First-principles data

triclinic SbBO3 (P-1, No. 2)
functional: HSE06+D3(BJ)
effective mass of electrons: 1.22 m0

AgGaTe2 (I-42d), Li substituting for Ga, 1 in 8
functional: HSE
calculated largest gap near E_F: 1.199 eV
calculated gap between the highest occupied and lowest unoccupied levels: 0.000 eV
experiment: undoped AgGaTe2 (chalcopyrite, I-42d): band gap 1.32 eV (300 K)

CdHg2ZnTe4 (P1)
functional: r²SCAN
cell parameter a: 4.556 Å
lattice constant b: 7.901 Å
lattice parameter c: 7.908 Å

monoclinic In3PAsSb (Pm, No. 6), sulfur on the arsenic site (site 1 of 2), 1/4 substitution
functional: TM
remark: doubtful
substitution energy E_sub: -0.2 eV

tetragonal Ni2HfGe2 (I4/mmm, No. 139)
functional: revTPSS
average DOS within approximately ±0.4 eV of the Fermi level: 0.601 states/eV per atom

Ta3WRu2, (101) film, thickness ≈ 9 Å, indexed as {310} in the underlying cubic cell
functional: GGA-PBEsol
work function Φ: 4.4 eV

monoclinic SrCaAg (C2/m, No. 12), (001) face, 21.7 Å thick film
functional: PBEsol+D3(BJ)
work function Φ: 2.8 eV

SnGe11 (C222)
functional: HSEsol
average DOS within approximately ±0.4 eV of the Fermi level: 0.015 states/eV per atom